Simulation summary

Formula, Functional, Remark, "Surface reaction energy ΔE, each adsorbate in its own cell [eV]"
CH2CH(CH2)O(a) → CH2CH(CH)O(a) + H(a) on the Ir(100) facet, rev-vdW-DF2, not checked against measurements, -0.06